First-principles data

Formula; Symmetry; Case; Functional; Remark; Result
Nb31Se4S4; C2/m, #12; -; r2SCAN; -; "mean surface energy of the equilibrium shape 0.83 J/m²; share of the equilibrium shape on its main form of face 61 %; flatness of the equilibrium shape 3.06; elongation of the equilibrium shape 1.32; sphericity of the equilibrium shape 0.68; formation energy of a 5 nm particle -0.258 eV per atom"
Be3Al2Si6O18; P6/mcc; -; r2SCAN; with most of the surface rearranged; "mean surface energy of the equilibrium shape 1.63 J/m²; share of the equilibrium shape on its main form of face 46 %; flatness of the equilibrium shape 1.29; elongation of the equilibrium shape 1; sphericity of the equilibrium shape 0.95; formation energy of a 5 nm particle -2.925 eV per atom"
Cs2HgSe2; Pbam, #55; -; r²SCAN+rVV10; -; "mean surface energy of the equilibrium shape 0.24 J/m²; share of the equilibrium shape on its main form of face 40 %; flatness of the equilibrium shape 1.01; elongation of the equilibrium shape 1.12; sphericity of the equilibrium shape 0.90; formation energy of a 5 nm particle -0.966 eV per atom"
Hf6Hg5C5; P-3m1, #164; -; r2SCAN; -; "mean surface energy of the equilibrium shape 0.83 J/m²; share of the equilibrium shape on its main form of face 60 %; flatness of the equilibrium shape 2.94; elongation of the equilibrium shape 1; sphericity of the equilibrium shape 0.72; formation energy of a 5 nm particle -0.571 eV per atom"
SrRuO4; I41/a, #88; -; r2SCAN; -; "mean surface energy of the equilibrium shape 0.53 J/m²; share of the equilibrium shape on its main form of face 36 %; flatness of the equilibrium shape 1.45; elongation of the equilibrium shape 1; sphericity of the equilibrium shape 0.91; formation energy of a 5 nm particle -1.747 eV per atom"
Sb4As2Te2Se; P-3m1, #164; -; r²SCAN+rVV10; -; "mean surface energy of the equilibrium shape 0.34 J/m²; share of the equilibrium shape on its main form of face 48 %; flatness of the equilibrium shape 2.25; elongation of the equilibrium shape 1; sphericity of the equilibrium shape 0.83; formation energy of a 5 nm particle 0.005 eV per atom"
KNaRh2Sn5; I4/mcm, #140; face: (0 0 1); r2SCAN; -; "mean surface energy of the equilibrium shape 0.50 J/m²; flatness of the equilibrium shape 1; elongation of the equilibrium shape 1.04; sphericity of the equilibrium shape 0.95; formation energy of a 5 nm particle -0.218 eV per atom; share of the equilibrium shape on {001} 15 %"
Hf4Sn2N3; P-3m1, #164; -; r2SCAN; -; "mean surface energy of the equilibrium shape 0.48 J/m²; share of the equilibrium shape on its main form of face 74 %; flatness of the equilibrium shape 5.54; elongation of the equilibrium shape 1; sphericity of the equilibrium shape 0.57; formation energy of a 5 nm particle -1.171 eV per atom"
K4IrCuSn9; I4mm; -; r²SCAN+rVV10; -; "mean surface energy of the equilibrium shape 0.19 J/m²; flatness of the equilibrium shape 1"
RbBi2; Fd-3m, #227; -; r²SCAN+rVV10; -; "mean surface energy of the equilibrium shape 0.33 J/m²; flatness of the equilibrium shape 1; elongation of the equilibrium shape 1; sphericity of the equilibrium shape 0.98; formation energy of a 5 nm particle -0.283 eV per atom"
SnGe2S5; P41212, #92; -; r²SCAN+rVV10; -; "mean surface energy of the equilibrium shape 0.28 J/m²; share of the equilibrium shape on its main form of face 90 %; flatness of the equilibrium shape 1.2; elongation of the equilibrium shape 1; sphericity of the equilibrium shape 0.87; formation energy of a 5 nm particle -0.348 eV per atom"
Pa2SnO6; C2/c; -; r2SCAN; -; "mean surface energy of the equilibrium shape 0.43 J/m²; share of the equilibrium shape on its main form of face 64 %; flatness of the equilibrium shape 4.14; elongation of the equilibrium shape 1.01; sphericity of the equilibrium shape 0.67; formation energy of a 5 nm particle -3.180 eV per atom"
titanium disulfide; Pnma, #62; -; r²SCAN+rVV10; -; "mean surface energy of the equilibrium shape 0.43 J/m²; share of the equilibrium shape on its main form of face 52 %; flatness of the equilibrium shape 2.38; elongation of the equilibrium shape 1.28; sphericity of the equilibrium shape 0.78; formation energy of a 5 nm particle -1.423 eV per atom"
La3NTe; Pnma, #62; -; r²SCAN+rVV10; -; "mean surface energy of the equilibrium shape 0.79 J/m²; share of the equilibrium shape on its main form of face 28 %; flatness of the equilibrium shape 1.09; elongation of the equilibrium shape 1.06; sphericity of the equilibrium shape 0.96; formation energy of a 5 nm particle -1.205 eV per atom"
CsAuTeS2; C2/m; -; r²SCAN+rVV10; -; "mean surface energy of the equilibrium shape 0.23 J/m²; share of the equilibrium shape on its main form of face 48 %; flatness of the equilibrium shape 1.09; elongation of the equilibrium shape 1.17; sphericity of the equilibrium shape 0.89; formation energy of a 5 nm particle -0.512 eV per atom"
ZnGa2GeAs4; P-42c, #112; -; r²SCAN+rVV10; -; "mean surface energy of the equilibrium shape 0.89 J/m²; share of the equilibrium shape on its main form of face 51 %; flatness of the equilibrium shape 1; elongation of the equilibrium shape 1.06; sphericity of the equilibrium shape 0.95; formation energy of a 5 nm particle -0.161 eV per atom"
RbKTi4W10Bi2; P4mm, #99; -; r²SCAN+rVV10; -; "mean surface energy of the equilibrium shape 0.36 J/m²; share of the equilibrium shape on its main form of face 88 %; flatness of the equilibrium shape 14.05; elongation of the equilibrium shape 1; sphericity of the equilibrium shape 0.37"
KLa3Hf4Sb2Te2O24; P-3, #147; face: (1 0 4); r2SCAN; -; "mean surface energy of the equilibrium shape 0.64 J/m²; share of the equilibrium shape on its main form of face 57 %; flatness of the equilibrium shape 3.4; elongation of the equilibrium shape 1; sphericity of the equilibrium shape 0.71; formation energy of a 5 nm particle -2.609 eV per atom"
BaTb2O4; C2/m, #12; -; r2SCAN; -; "mean surface energy of the equilibrium shape 0.87 J/m²; share of the equilibrium shape on its main form of face 49 %; flatness of the equilibrium shape 2.04; elongation of the equilibrium shape 1.03; sphericity of the equilibrium shape 0.82; formation energy of a 5 nm particle -3.432 eV per atom"
NaFe12Sb6; P-31m, #162; -; r2SCAN; -; "mean surface energy of the equilibrium shape 0.74 J/m²; share of the equilibrium shape on its main form of face 57 %; flatness of the equilibrium shape 1; elongation of the equilibrium shape 1.55; sphericity of the equilibrium shape 0.88; formation energy of a 5 nm particle 0.111 eV per atom"
CsSc2W6Si6N18; C2/m, #12; -; r2SCAN; with most of the surface rearranged; "mean surface energy of the equilibrium shape 0.29 J/m²; share of the equilibrium shape on its main form of face 91 %; elongation of the equilibrium shape 1; sphericity of the equilibrium shape 0.31"
ZnTa27WSi8N40; R3m, #160; -; r2SCAN; with most of the surface rearranged; "mean surface energy of the equilibrium shape 0.40 J/m²; share of the equilibrium shape on its main form of face 91 %; flatness of the equilibrium shape 17.72; elongation of the equilibrium shape 1; sphericity of the equilibrium shape 0.32"
KTiW3Si8N16; P-6m2, #187; -; r²SCAN+rVV10; -; "mean surface energy of the equilibrium shape 0.88 J/m²; share of the equilibrium shape on its main form of face 76 %; flatness of the equilibrium shape 6.61; elongation of the equilibrium shape 1; sphericity of the equilibrium shape 0.55; formation energy of a 5 nm particle -1.067 eV per atom"
Ba6Ge3B4N4; Pm; -; r²SCAN+rVV10; -; "mean surface energy of the equilibrium shape 0.46 J/m²; share of the equilibrium shape on its main form of face 66 %; sphericity of the equilibrium shape 0.68"